Simulation summary

r2SCAN+DMFT at 600 K with a fixed double counting, paramagnetic, with an assumed rate for phonons run on MnAu7 in Fm-3m, double counting: fixed, bands: r2scan, kelvin: 600 finished: ρ_DMFT(600 K) = 42 μΩ cm
r2SCAN+DMFT at 600 K with a fixed double counting, paramagnetic, with an assumed rate for phonons run on MnCoGe2 in P21, double counting: fixed, bands: r2scan, kelvin: 600 finished: ρ_DMFT(600 K) = 249 μΩ cm
r2SCAN+DMFT at 600 K, paramagnetic, with an assumed rate for phonons run on Ni4InO8 in R-3m, double counting: following, bands: r2scan, kelvin: 600 (remark: with mostly assumed scattering) finished: ρ_DMFT(600 K) = 418 μΩ cm, DMFT Seebeck coefficient at 600 K = -47 μV/K
r2SCAN+DMFT at 600 K with a fixed double counting, paramagnetic, with an assumed rate for phonons run on Ti7MnFe16Si8 in I4mm finished: ρ_DMFT(600 K) = 1494 μΩ cm, Seebeck coefficient S of the paramagnetic phase at T = 600 K from DMFT = -56 μV/K
r2SCAN+DMFT at 600 K with a fixed double counting, paramagnetic, with an assumed rate for phonons run on Mn3FeSi4 in R3, double counting: fixed, bands: r2scan, kelvin: 600 finished: ρ_DMFT(600 K) = 184 μΩ cm
r2SCAN+DMFT at 600 K with a fixed double counting, paramagnetic, with an assumed rate for phonons run on Co7Pt in Fm-3m (remark: with mostly assumed scattering) finished: ρ_DMFT(600 K) = 21 μΩ cm
r2SCAN+DMFT at 600 K with a fixed double counting, paramagnetic, with an assumed rate for phonons run on CrAlGe in Fdd2, double counting: fixed, bands: r2scan, kelvin: 600 finished: ρ_DMFT(600 K) = 261 μΩ cm
r2SCAN+DMFT at 600 K with a fixed double counting, paramagnetic, with an assumed rate for phonons run on Fe3GaAl in R-3m finished: ρ_DMFT(600 K) = 140 μΩ cm
r2SCAN+DMFT at 600 K with a fixed double counting, paramagnetic, with an assumed rate for phonons run on Co8Pt in I4/mmm, double counting: fixed, bands: r2scan, kelvin: 600 (remark: with mostly assumed scattering) finished: ρ_DMFT(600 K) = 22 μΩ cm
r2SCAN+DMFT at 600 K, paramagnetic, with an assumed rate for phonons run on K2NiF4-type Ba2RuO4 in I4/mmm, double counting: following, bands: r2scan, kelvin: 600 finished: ρ_DMFT(600 K) = 292 μΩ cm
r2SCAN+DMFT at 600 K with a fixed double counting, paramagnetic, with an assumed rate for phonons run on Mn3AsN in P-4m2, double counting: fixed, bands: r2scan, kelvin: 600 finished: ρ_DMFT(600 K) = 198 μΩ cm, Seebeck coefficient S of the paramagnetic phase at T = 600 K from DMFT = -8 μV/K
r2SCAN+DMFT at 600 K with a fixed double counting, paramagnetic, with an assumed rate for phonons run on Co7ZnB4 in Pmm2 finished: ρ_DMFT(600 K) = 131 μΩ cm
r2SCAN+DMFT at 600 K with a fixed double counting, paramagnetic, with an assumed rate for phonons run on Co3NiB2 in Pma2, double counting: fixed, bands: r2scan, kelvin: 600 finished: ρ_DMFT(600 K) = 71 μΩ cm
r2SCAN+DMFT at 600 K with a fixed double counting, paramagnetic, with an assumed rate for phonons run on HoCr6Ge4C in R-3m, double counting: fixed, bands: r2scan, kelvin: 600 finished: ρ_DMFT(600 K) = 128 μΩ cm
r2SCAN+DMFT at 600 K with a fixed double counting, paramagnetic, with an assumed rate for phonons run on Mn4FeGe3N8 in P-4, double counting: fixed, bands: r2scan, kelvin: 600 finished: ρ_DMFT(600 K) = 691 μΩ cm, Seebeck coefficient S of the paramagnetic phase at T = 600 K from DMFT = -9 μV/K
r2SCAN+DMFT at 600 K with a fixed double counting, paramagnetic, with an assumed rate for phonons run on V3Mn15Fe3Si7 in R3, double counting: fixed, bands: r2scan, kelvin: 600 (remark: with mostly assumed scattering) finished: ρ_DMFT(600 K) = 164 μΩ cm, DMFT Seebeck coefficient at 600 K = 40 μV/K
r2SCAN+DMFT at 600 K with a fixed double counting, paramagnetic, with an assumed rate for phonons run on Ba2Mn3GaAs4 in C222, double counting: fixed, bands: r2scan, kelvin: 600 finished: ρ_DMFT(600 K) = 954 μΩ cm, Seebeck coefficient S of the paramagnetic phase at T = 600 K from DMFT = -64 μV/K
r2SCAN+DMFT at 600 K with a fixed double counting, paramagnetic, with an assumed rate for phonons run on V7Fe17Ga4Al4 in I4/mmm, double counting: fixed, bands: r2scan, kelvin: 600 finished: ρ_DMFT(600 K) = 1090 μΩ cm
r2SCAN+DMFT at 600 K with a fixed double counting, paramagnetic, with an assumed rate for phonons run on MnIr4Ga6Ge2 in I4122, double counting: fixed, bands: r2scan, kelvin: 600 finished: ρ_DMFT(600 K) = 348 μΩ cm
r2SCAN+DMFT at 600 K with a fixed double counting, paramagnetic, with an assumed rate for phonons run on Ho6MgFeNi8Sb8 in F-43m, double counting: fixed, bands: r2scan, kelvin: 600 finished: ρ_DMFT(600 K) = 415 μΩ cm, DMFT Seebeck coefficient at 600 K = 42 μV/K
r2SCAN+DMFT at 600 K with a fixed double counting, paramagnetic, with an assumed rate for phonons run on Ta9MnFe10Sb10 in P-4m2, double counting: fixed, bands: r2scan, kelvin: 600 finished: ρ_DMFT(600 K) = 3205 μΩ cm
r2SCAN+DMFT at 600 K with a fixed double counting, paramagnetic, with an assumed rate for phonons run on FeZn in P4/mmm, double counting: fixed, bands: r2scan, kelvin: 600 finished: ρ_DMFT(600 K) = 111 μΩ cm, Seebeck coefficient S of the paramagnetic phase at T = 600 K from DMFT = -4 μV/K
r2SCAN+DMFT at 600 K with a fixed double counting, paramagnetic, with an assumed rate for phonons run on TmFe6Al6 in Immm finished: ρ_DMFT(600 K) = 133 μΩ cm
r2SCAN+DMFT at 600 K, paramagnetic, with an assumed rate for phonons run on Ruddlesden–Popper Sr3Ru2O7 in Ccce finished: ρ_DMFT(600 K) = 323 μΩ cm
r2SCAN+DMFT at 600 K with a fixed double counting, paramagnetic, with an assumed rate for phonons run on Co2Pt in Immm, double counting: fixed, bands: r2scan, kelvin: 600 finished: ρ_DMFT(600 K) = 28 μΩ cm
r2SCAN+DMFT at 600 K with a fixed double counting, paramagnetic, with an assumed rate for phonons run on TaFe6Ge6 in P6/mmm, double counting: fixed, bands: r2scan, kelvin: 600 finished: ρ_DMFT(600 K) = 124 μΩ cm
r2SCAN+DMFT at 600 K with a fixed double counting, paramagnetic, with an assumed rate for phonons run on Mn3Fe in Pmmm finished: ρ_DMFT(600 K) = 99 μΩ cm, Seebeck coefficient S of the paramagnetic phase at T = 600 K from DMFT = 0.0 μV/K
r2SCAN+DMFT at 600 K, paramagnetic, with an assumed rate for phonons run on TiRu2O6 in P42/mnm, double counting: following, bands: r2scan, kelvin: 600 finished: ρ_DMFT(600 K) = 266 μΩ cm, DMFT Seebeck coefficient at 600 K = 30 μV/K
r2SCAN+DMFT at 600 K with a fixed double counting, paramagnetic, with an assumed rate for phonons run on Cr3Al2Ge4 in Pmmn finished: ρ_DMFT(600 K) = 281 μΩ cm, DMFT Seebeck coefficient at 600 K = -1 μV/K
r2SCAN+DMFT at 600 K, paramagnetic, with an assumed rate for phonons run on SrLaRh2O6 in Pmn21, double counting: following, bands: r2scan, kelvin: 600 (remark: with mostly assumed scattering) finished: ρ_DMFT(600 K) = 375 μΩ cm, DMFT Seebeck coefficient at 600 K = 84 μV/K
r2SCAN+DMFT at 600 K with a fixed double counting, paramagnetic, with an assumed rate for phonons run on Ta5Fe6GeSb4 in R3m finished: ρ_DMFT(600 K) = 2497 μΩ cm
r2SCAN+DMFT at 600 K with a fixed double counting, paramagnetic, with an assumed rate for phonons run on Mn2Co4InSn in R-3m, double counting: fixed, bands: r2scan, kelvin: 600 finished: ρ_DMFT(600 K) = 196 μΩ cm, Seebeck coefficient S of the paramagnetic phase at T = 600 K from DMFT = -9 μV/K